PET-OMat-S (machine-learned potential) predicts that CaRu2CP (space group Cmcm) has a formation energy of -0.51 eV per atom.
PET-MAD-S 1.6 (machine-learned potential) gives NbIr3 (space group Pm-3m) a formation energy of -0.67 eV per atom.
HSE06 gives NiAl2B2 (space group P4/mbm) (remark: doubtful: it includes the strain energy of another functional's geometry) a formation energy of -0.18 eV per atom.
PBEsol gives Nb2VGe6 (space group C222) a formation energy of -0.38 eV per atom.